Simulation summary

1. GeO2 (rutile, P4₂/mnm, clean (110) surface), top Ge atom (originally bonded to 5 O) carrying 2 acac (the surface has 2 H on its O atoms), surface area of 1.43 nm² per cell: r2SCAN+rVV10 (remark: a state may be metastable; sensitive to the slab's thickness) Bader partial charge on the germanium atom 2.56 e, net Bader charge of all ligands -0.98 e, outward shift of the Ge atom 3.26 Å, shortest bond distance from the Ge atom to the surface 1.76 Å, remaining back-bond count of the Ge atom to the surface 1
2. MgZnO2 [Pmc21, no. 26], point defect Ge_Zn, atomically ordered alloy: r2SCAN meta-GGA (remark: this charge state isn't settled) germanium Bader net charge at a total defect charge of +2 2.44 e, germanium Bader net charge at a total defect charge of 0 1.28 e